Simulation summary

lead cobalt zinc sulfide (Pb2CoZnS4) in P4/mmm, at 3 GPa | HSEsol | maximum local spin moment 1.040 μ_B
GeSSe in Cc | GGA-PBE (remark: doubtful) | direction-averaged hole mass mh (harmonic mean) 0.959 m₀
iron niobium selenide (FeNbSe4) in P2/m, fixed FeNbS4 cell | rev-vdW-DF2 | average nearest-neighbor distance 2.417 angstrom | average nearest-neighbor distance at the 3-coordinate Se site 2.465 angstrom
hafnium nitride (HfN) in P6_3/mmc | PET-MAD-S 1.6 (machine-learned potential) (remark: without LO-TO splitting) | highest Γ-point phonon frequency 631 cm⁻¹